SevenNet-0 (machine-learned potential) predicts that MoPAs (Cm) (+1.6% uniaxial strain along [100]) has an atomic volume of 16 Å³ per atom.